| Formula | Case | Theory | Remark | Result |
|---|---|---|---|---|
| a-SiO<sub>2</sub> (4.1 OH/nm²) | reaction O-H* + SiH2Me2 → O-SiHMe2* + H2 (first ligand exchange), 1.45 nm² cell | HSE06-D3(BJ)//r2SCAN+rVV10 with a ωB97M-V cluster correction | not checked against measurements; one patch of a glass that a learned potential made | ΔE<sub>ads</sub> of the pre-reaction complex (negative when bound) -0.69 eV; reaction energy with reactants and products at infinite separation -1.31 eV; energy change on going from infinitely separated reactants to surface-bound products, before any desorb -1.37 eV; gaseous product desorption energy 0.05 eV |
| amorphous form of InGaZnO<sub>4</sub> | O atom (bonded to 1 In, 1 Ga and 2 Zn; to 2 In, 1 Ga and 1 Zn without the defect; 2.98 Å from the defect) at interstitial H (charge -1; as H on metal; nearest metals Zn at 1.6 Å, In at 2.0 Å, Zn at 2.5 Å, Zn at 2.5 Å and Ga at 3.0 Å) | r2SCAN meta-GGA | such values missed their lab check; a learned potential made the glass; usually not the lowest form at this charge | ¹⁷O quadrupolar coupling constant C_Q -2.36 MHz; quadrupole asymmetry parameter η 0.63 |